First-principles data

r2SCAN+rVV10 predicts that triclinic C26H20Mn2N4O12P2 (No. 2) has a mean Bader charge (N) of -1.36 e, a mean Bader charge (H) of 0.21 e, a mean Bader charge (Mn) of 1.56 e, a mean Bader charge (C) of 0.29 e, a mean Bader charge (P) of 3.87 e and a mean Bader charge (O) of -1.43 e. r2SCAN+rVV10 predicts that monoclinic GeS4Tl2U (No. 10) has a mean Bader charge (Tl) of 0.59 e, a mean Bader charge (U) of 2.06 e, a mean Bader charge (Ge) of 0.92 e and a mean Bader charge (S) of -1.04 e. r2SCAN+rVV10 predicts that Mg2SnBi (P1) has a mean Bader charge (Mg) of 1.51 e, a mean Bader charge (Sn) of -1.11 e and a mean Bader charge (Bi) of -1.90 e. DFT (r2SCAN) gives RbCd2F5 (Immm) a mean Bader charge (Rb) of 0.91 e, a mean Bader charge (Cd) of 1.50 e and a mean Bader charge (F) of -0.78 e.